DFT results

HSE06 hybrid DFT gives Br1 Cl1 Fr3 H1 (C2/m, #12) a formation energy referenced to the P-3m1 phases of Fr3HCl2 and Fr3HBr2 of 2.662 meV/atom.